Simulation summary

* Nb2Te3 (P21/m), (010)-oriented surface, 5.4 Å thick: PET-OMAD-S (machine-learned potential) surface formation energy 0.73 J m-2